Computed values

r2SCAN predicts that a Σ5(310) grain boundary in Mo with a vacancy at the tight site in a 3-fold supercell has a segregation energy per defect of -0.542 eV, a boundary energy of 2.68 J/m², an excess volume of 0.449 Å and a specific resistance of 0.8691 fΩ m².
HSE06 gives the Si hop via Si1+–O–Si4+ at the (111) Si/SiO2 interface (model A, across 17, θ_Si–O–Si = 139°) a formation energy relative to the atom in crystalline Si of 3.47 eV, an energy change in the hop of 0.752 eV and a migration barrier of 1.31 eV.
r²SCAN (VASP, relaxed) gives substitutional As at Ge site 5, coordinated by 7 Ti, on the amorphous side of the Ti0.62(Si,Ge)0.38/Si0.5Ge0.5 interface (sample 2) a segregation energy from the bulk of -1.66 eV, a shift of the electron barrier of -0.0646 eV and a volume added by the dopant of 5.85 Å³.
PET-MAD (a learned potential, unrelaxed) gives sample 14 of silicon contacted by amorphous Ti0.50Si0.50 with the Si atom at site 4 of plane 2 (adjacent to 3 Ti and 3 Si) replaced by Sb a segregation energy from the bulk of -0.185 eV.
PET-MAD (a learned potential, unrelaxed) gives S for Ge in plane 1 (site 3, with 1 Ti, 2 Ge and 1 Si as neighbours) at a contact of amorphous Ti0.50(Si,Ge)0.50 on Si0.5Ge0.5, sample 20 a segregation energy from the bulk of -1.43 eV.
r2SCAN predicts that a Σ3(112) grain boundary in Mo with O in hole 2, in a 3-fold cell has a segregation energy per defect of -1.67 eV, a boundary energy of -0.0551 J/m², an excess volume of 0.235 Å and a specific resistance of 0.8163 fΩ m².
PET-MAD (a learned potential) predicts that atomic oxygen on the Re monolayer supported on Ru(0001) at a strain of -2% has a O adsorption energy at 1/4 ML of -3.99 eV, a O adsorption energy from 1/4 to 1/2 ML of -4.13 eV, a O adsorption energy from 1/2 to 1 ML of -3.61 eV and a upright O vibration at 1/4 ML of 552 cm⁻¹.
RPA (GPAW) predicts that oxygen adsorbed on Fe(110) has a O adsorption energy at 1/4 ML of -2.96 eV, a O adsorption energy from 1/4 to 1/2 ML of -2.07 eV and a O adsorption energy from 1/2 to 1 ML of -1.18 eV.
PET-MAD (a learned potential) gives atomic oxygen on the Li monolayer supported on Mg(0001) at a strain of -1% a O adsorption energy at 1/4 ML of -5.72 eV, a O adsorption energy from 1/4 to 1/2 ML of -6.16 eV, a O adsorption energy from 1/2 to 1 ML of -6.58 eV and a upright O vibration at 1/4 ML of 259 cm⁻¹.
PET-MAD (a learned potential, unrelaxed) predicts that As in a void of the film (site 1, with 1 Ti and 6 Si as neighbours) at a contact of amorphous Ti0.33Si0.67 on Si, sample 2 has a segregation energy from the bulk of 0.972 eV.
r2SCAN gives the in-film Se-on-Si substitution with 2 Ti and 4 Si neighbours at the a-Ti0.50Si0.50-on-Si contact (site 1, wide sample 2) a volume added by the dopant of -1.08 Å³, an energy left once the dopant is taken out of -0.00015 eV and a volume change left once the dopant is taken out, in size of 0.14 Å³.
PET-MAD (a learned potential) predicts that O hopping along O-Ge(for Si⁴⁺)-CH2(for O) in amorphous SiO2 with an oxygen vacancy (around 6: Si-O-Si 118° and 123°) at -1.0% strain has an energy change in the hop of -3.94 eV and a migration barrier of 1.01 eV.
HSE06 predicts that Si hopping along O-Si⁴⁺-NH(for O) at a rough Si(001)/SiO2 interface (around 1: Si-O-Si 115° and 132°) at +3.9% strain has a formation energy relative to the atom in crystalline Si of 3.57 eV and an energy change in the hop of 1.36 eV.
LDA (SIESTA, unrelaxed, minimal basis) predicts that a Σ27(115) grain boundary in Cu with S in hole 1 and its roomy atom taken out has a specific resistance of 0.8728 fΩ m².
HSE06 with spin–orbit coupling predicts that the Se-for-Ge substitution at plane 3, site 5 (2 Ge + 2 Si coordination) in wide sample 7 of the a-Ti0.50(Si,Ge)0.50-on-Si0.5Ge0.5 contact has a segregation energy from the bulk of -1.86 eV and a shift of the electron barrier of -0.390 eV.
r²SCAN (our DFT code) predicts that O2 on +3%-strained, adsorbate-free Au(111) has a O2 dissociation barrier of 0.87 eV, a O2 dissociative adsorption energy of -0.985 eV and a work function before O2 arrives of 5.25 eV.
OrbMol (a learned potential, on PBE0 structures) gives the oxidative addition of the H3Si–Cl bond to BCl a binding energy of the complex of 4.65 kJ/mol, an insertion barrier of 23.00 kJ/mol and a reaction energy of -229.41 kJ/mol.
r²SCAN (VASP, relaxed) predicts that Se in a void on the film side of the a-Hf0.50Si0.50/Si interface (sample 4, site 3, coordinated by 2 Hf and 5 Si) has a segregation energy from the bulk of -0.377 eV, a shift of the electron barrier of -0.0432 eV and a volume added by the dopant of 13.5 Å³.
PET-MAD (a learned potential) gives a Σ5(310) grain boundary in Mo with S in hole 1 and S for its roomy atom and its tight atom taken out, in a 2-fold cell a segregation energy per defect of -1.75 eV and an excess volume of 1.36 Å.
PET-MAD (a learned potential) predicts that phosphorus diffusion via Si⁰-Si³⁺-O in the rough Si(001)/SiO2 interface model (entry 2, d(Si-Si) = 2.27 Å, ∠Si-O-Si = 124°) with a net charge of +1 has a formation energy relative to the atom in crystalline Si and a host with the same charge of 2.84 eV and an energy change in the hop of 2.55 eV.
r²SCAN (VASP, relaxed, spin orbit: False) gives the In-doped a-Ti0.50Si0.50/Si contact (sample 3, dopant on Si site 1 in plane 5, with 4 Si neighbors) a segregation energy from the bulk of -0.625 eV, a shift of the electron barrier of 0.856 eV and a volume added by the dopant of 7.01 Å³.
PET-MAD (a learned potential) gives a Σ3 twist (110) grain boundary in Cu, second form, with its roomy atom taken out and its tight atom taken out, in a 3-fold cell a segregation energy per defect of -0.35 eV, a boundary energy of 1.11 J/m² and an excess volume of 0.343 Å.
r²SCAN (our DFT code, on VASP's structure) predicts that the S-doped a-Ti0.50Si0.50/Si contact (wide-cell sample 8, dopant on Si site 6 in plane 4, with 4 Si neighbors) has a segregation energy from the bulk of -1.38 eV and a shift of the electron barrier of -0.428 eV.
r²SCAN (VASP, relaxed) predicts that sample 4 of silicon contacted by amorphous Co0.50Si0.50 with the Si atom at site 3 of plane 1 (adjacent to 3 Co and 2 Si) replaced by B has a segregation energy from the bulk of 0.292 eV, a shift of the electron barrier of 0.129 eV and a volume added by the dopant of -8.51 Å³.